Fe6Ni7Al14 (R-3); r²SCAN; density 5.70 g/cc; formation energy with respect to competing phases 36 meV atom⁻¹; energy of cohesion 4.57 eV per atom; electronic DOS g(E_F) 0.34 per eV per atom
LiGeSiN3 (Cc, #9); r²SCAN+rVV10; net magnetization 0.0 μ_B/atom
vanadium tetrafluoride (P21/c, #14); r²SCAN+U+rVV10; shear modulus 24 GPa; modulus of elasticity 57 GPa
Rb2CuAsSe4(100) surface (I-4, #82); r²SCAN; γ_surf 0.2 J m-2
SrBe3O4 (P6322, #182); r²SCAN; formation enthalpy -3.0 eV per atom
Li2Sn3O7 (P-1, #2); r²SCAN+rVV10; net magnetization 0.0 μ_B/atom
Hf12Re3Os6Ag5 (Cmmm, #65); r²SCAN; formation enthalpy -0.5 eV per atom
Lu3InCr6O24 (C2, #5), interstitial silver; r²SCAN; volume occupied by a single inserted Ag atom 5.3 Å^3; ΔM_tot of the cell on adding one Ag atom 0.84 μ_B
GaBAs2 (I-42d); r²SCAN; volume per atom 18 A^3/atom
K6Li4Ba5Mg5H30 (R3m, #160); a fit to the RPA's screening (on r²SCAN's bands); inverse screening length μ 1.19 Å⁻¹
ZrCl2 (P-1); HSE06; calculated minimum direct energy gap 1.02 eV
Ac6GeTe5(01-14) surface (P-3m1, #164); r²SCAN; r²SCAN adsorption energy E_ads of molecularly adsorbed H2 -0.13 eV